Calculated properties

When K2H4CoTe2O10 (P-1) is calculated with DFT (PBEsol), the extinction coefficient at 589 nm is 0.277 and the refractive index at 193 nm is 2.019. When Ti3Ta5 (P4/mmm) is calculated with r²SCAN-L (remark: doubtful), the extinction coefficient at 589 nm is 2.150. When SbInO3 (Cm) is calculated with DSH, the extinction coefficient at 589 nm is 0.000. We ran vdW-DF2 on InAl2N2As (P3m1) and found that its extinction coefficient at 589 nm is 1.661, its refractive index at 193 nm is 1.481 and its extinction coefficient at 193 nm is 1.449. We ran DD-r²SCANH on Sr2SeI2 (P-3m1) (on the lattice of Sr2TeI2) and found that its extinction coefficient at 589 nm is 0.000. We ran rev-vdW-DF2 on Mo2TiSe3Te3 (P3m1) (on the lattice of Zr2TiSe3Te3) (remark: doubtful) and found that its extinction coefficient at 589 nm is 1.723. When Nb3MoC2N2 (P3m1) is calculated with DFT (r2SCAN) (remark: doubtful: two programs disagree under PBEsol), the extinction coefficient at 589 nm is 2.194. We ran AM05 on AuZn5 intermetallic (F-43m) (remark: doubtful) and found that its extinction coefficient at 589 nm is 6.053. When Sr2Ca2AsBiO (I4mm) (+3% biaxial strain in the (110) plane) is calculated with DFT (PBEsol) (remark: doubtful), the extinction coefficient at 589 nm is 0.899. When Cs3SF (Pm-3m) is calculated with GW (G0W0@r²SCAN), the extinction coefficient at 589 nm is 0.000. When Ti4Co3IrP4 (titanium cobalt iridium phosphide) (P-43m) is calculated with hybrid DFT (HSE06) (remark: doubtful: two programs disagree under PBEsol), the extinction coefficient at 589 nm is 0.003. We ran DFT (r2SCAN) on W2Si (P-31m) (remark: doubtful: two programs disagree under PBEsol) and found that its extinction coefficient at 589 nm is 2.336.